{"compound": "Sc2Se3 (scandium(III) selenide)", "space_group": "Immm, #71", "method": "PBEsol", "formation energy [eV per atom]": -1.70}
{"compound": "Y3ZrN4", "space_group": "Cmmm, #65", "method": "PBEsol", "formation energy [eV per atom]": -1.89}
{"compound": "RuIrNiAl3", "space_group": "P3m1, #156", "method": "PET-OMat-S (machine-learned potential)", "formation energy [eV per atom]": -0.78}
{"compound": "CrNi5", "space_group": "Cmmm, #65", "method": "MACE-MPA-0 (machine-learned potential)", "formation energy [eV per atom]": -0.01}
{"compound": "ZnNi2Si2", "space_group": "I4/mmm, #139", "method": "TM", "formation energy [eV per atom]": -0.17}
{"compound": "VPd2Cu", "space_group": "I4/mmm, #139", "method": "PET-OMat-S (machine-learned potential)", "formation energy [eV per atom]": -0.20}
{"compound": "CoBi2O6", "space_group": "P-31m, #162", "method": "r²SCAN+rVV10", "formation energy [eV per atom]": -0.92}
{"compound": "Pb7C3", "space_group": "Imm2", "method": "r²SCAN+rVV10+SOC", "formation energy [eV per atom]": 0.98}
{"compound": "SrHgO2", "space_group": "P63/mmc", "method": "vdW-DF2", "formation energy [eV per atom]": -1.92}
{"compound": "La2LiZnSi2", "space_group": "P-6m2, #187", "method": "MS2", "remark": "doubtful: it includes the strain energy of another functional's geometry", "formation energy [eV per atom]": -0.53}
{"compound": "Fe8B3C", "space_group": "P422, #89", "method": "SCAN", "remark": "doubtful: it includes the strain energy of another functional's geometry", "formation energy [eV per atom]": -0.14}
{"compound": "Ti4HfRu", "space_group": "P4/mmm, #123", "method": "PBEsol", "formation energy [eV per atom]": -0.22}
{"compound": "In3Al2P3Sb2", "space_group": "Imm2", "method": "HSE06", "formation energy [eV per atom]": -0.35}
{"compound": "HfPt5Al4", "space_group": "P4/mmm", "method": "r2SCAN", "formation energy [eV per atom]": -1.02}
{"compound": "NbMo5Pt2", "space_group": "P-4m2, #115", "method": "r2SCAN", "formation energy [eV per atom]": -0.17}
{"compound": "Al2SeSBr2", "space_group": "P-1, #2", "method": "optB88-vdW", "formation energy [eV per atom]": -1.34}